According to HISS, the arsenic vacancy with an added nitrogen atom near the interface of Al2O3 deposited on cation-terminated In0.5Ga0.5As(001) (2.0 Å inside In0.5Ga0.5As from interface 1, the cation-terminated top In0.5Ga0.5As (001) surface capped by Al2O3) (remark: one site in one model; shallow levels aren't counted) has a sole stable charge state within the In0.5Ga0.5As band gap of 0.00 e.